DFT results

[DD-RSH-CAM with spin-orbit coupling] SrCO3 (P-62c): theoretical minimum direct energy gap less the fundamental gap with the dielectric-dependent range-separated hybrid DD-RSH-CAM = 0.00 eV